First-principles data

* Cd2Zn2SeTe3 [P-4m2]: r2SCAN calculated widest gap near the Fermi level 1.237 eV, calculated gap between filled and empty levels 1.237 eV
* Hg2Zn2S3Se [Pm], neutral Hg_Zn defect (next to 2 S and 2 Se), 32-atom cell: GW (G0W0 from r2SCAN) calculated widest gap near the Fermi level 0.904 eV, calculated gap between filled and empty levels 0.904 eV
* potassium indium telluride KInTe2 [I4/mcm], neutral Te_i defect, 32-atom cell: PBEsol calculated widest gap near the Fermi level 0.831 eV, calculated gap between filled and empty levels 0.831 eV
* lanthanum yttrium oxide LaYO3 [P-6m2], N_O defect, 1 in 18: HISS calculated widest gap near the Fermi level 3.333 eV, calculated gap between filled and empty levels 3.333 eV, net spin moment of the cell 1 μB, largest spin moment on one atom 0.781 μB
* magnesium hafnium oxide MgHfO3 [R-3], neutral Hf_Mg defect, 40-atom cell: M11 calculated widest gap near the Fermi level 6.728 eV, calculated gap between filled and empty levels 5.362 eV
* cubic BAs [F-43m]: PBEsol calculated widest gap near the Fermi level 1.077 eV, calculated gap between filled and empty levels 1.077 eV [expt.: band gap 1.81 eV (cubic)]
* InWO4F [C2/m]: PBEsol calculated widest gap near the Fermi level 4.334 eV, calculated gap between filled and empty levels 4.334 eV
* tantalum tungsten molybdenum sulfide Ta2W2MoS10, two-dimensional (2D) nanosheet: r2SCAN+rVV10 calculated widest gap near the Fermi level 1.301 eV, calculated gap between filled and empty levels 0.269 eV
* LiH3NI [P21]: HSE06+D3(BJ) calculated widest gap near the Fermi level 5.253 eV, calculated gap between filled and empty levels 5.253 eV
* zinc bismuth fluoride ZnBi2F8 [C2/m], Cl_F defect (next to 1 Bi and 1 Zn), 1 in 32: HSE06 calculated widest gap near the Fermi level 5.882 eV, calculated gap between filled and empty levels 5.882 eV
* ilmenite CdSnO3 [R-3], Zr_Sn defect, 12.5% Zr: M06-SX calculated widest gap near the Fermi level 3.458 eV, calculated gap between filled and empty levels 3.458 eV [expt.: undoped CdSnO3 (ilmenite, R-3): band gap 3.07 eV]
* In2SnMoO8 [Cmmm], neutral In vacancy, 24-atom cell: HSE06 (remark: doubtful) calculated widest gap near the Fermi level 1.544 eV
* W3MoSe2Te6 [P-6m2], neutral Te vacancy (site 1 of 3), 36-atom cell: HSE06 calculated widest gap near the Fermi level 0.828 eV, calculated gap between filled and empty levels 0.828 eV
* titanium vanadium molybdenum oxide TiV2MoO10 [P4]: r2SCAN calculated widest gap near the Fermi level 1.602 eV, calculated gap between filled and empty levels 1.602 eV
* BeZn4S5 [R3m], Ga substituting for Zn (site 1 of 4), 1 in 12: HISS calculated widest gap near the Fermi level 2.695 eV, calculated gap between filled and empty levels 0.676 eV, net spin moment of the cell 1 μB, largest spin moment on one atom 0.271 μB
* Ag2ZnSiO4 [Pc]: DD-PBE0 calculated widest gap near the Fermi level 2.567 eV, calculated gap between filled and empty levels 2.567 eV